r2SCAN+rVV10 gives a free-standing (101) film of 8 cation layers cut from polar orthorhombic (Pca21) ZrO2 (polar axis c, at -3% biaxial strain, with 1 × (OH⁻ added on the positive face and H⁺ added on the negative face) per 35 Å² cell) (remark: not checked against measurements; sensitive to the arrangement of H; the k-mesh can miss a band edge) an electron affinity from the bulk CBM at the positive polar surface of 1.94 eV and an E_ea relative to the bulk conduction-band edge (negatively polarised face) of 2.01 eV.

r2SCAN+rVV10 predicts that a free-standing (011) slab of polar orthorhombic (Pca21) HfO2 with 8 cation layers (slab at +1.5% equibiaxial strain, polar axis along [001], coverage of 1 OH⁻ (positive face) and 1 H⁺ (negative face) per 38 Å²) (remark: not checked against measurements; sensitive to the arrangement of H; the k-mesh can miss a band edge) has an electron affinity from the bulk CBM at the positive polar surface of 2.61 eV and an E_ea relative to the bulk conduction-band edge (negatively polarised face) of 1.04 eV.

HSE06 on r2SCAN+rVV10 geometries predicts that an unsupported (100) nanosheet comprising 6 cationic layers of m-Hf0.5Zr0.5O2 (P21/c) (alternating planes of hafnium and zirconium, oxygen atoms added as peroxide, 1 on each face per 27 Å² cell) (remark: not checked against measurements; the k-mesh can miss a band edge) has an E_EA from the bulk CB edge on the high-vacuum-level side of the film of 4.35 eV and a bulk-referenced electron affinity (lower-vacuum-level side) of 3.35 eV.